Simulation summary

## iridium(IV) oxide in P4_2/mnm, no. 136, Na dissolved, rich limits set by the pure elements or spontaneous vacancies, ignoring other compounds
PBEsol on r2SCAN geometries results
remark: the same calculation in r2SCAN missed its lab check; this route is in doubt
equilibrium activation energy for diffusion by the Ir vacancy mechanism, relative to its most stable site (Ir-rich limit): 6.89 eV
Q (V_Ir mechanism, equilibrium, O-rich, from the most stable site): 4.24 eV